| Crystal | Case | Method | Remark | Molecular adsorption energy (negative if bound) [eV] |
|---|---|---|---|---|
| methylated a-SiO2 representing SiOCH, with surface densities of 2.8 nm⁻² for Si-CH3 and 1.4 nm⁻² for OH | B2H6 adsorbed, slab cell with a surface area of 1.45 nm² | HSE06-D3(BJ)//r²SCAN+rVV10 | not checked against measurements; one patch of a glass that a learned potential made; the slab may have a lower form | -0.47 |
| amorphous Si3N4 with 4.3×10¹⁴ cm⁻² NH2 and 4.3×10¹⁴ cm⁻² NH | (cyclopentadienyl)tris(dimethylamido)hafnium adsorbed on a full inhibitor layer of butanoic acid (bound by nPrCOOH + NH2* → C4H7O2* + NH3; 4.3 per nm²), slab cell with a surface area of 1.16 nm² | ωB97M-V//r²SCAN+rVV10 | not checked against measurements; one patch of a glass that a learned potential made; the slab has a lower form | -1.02 |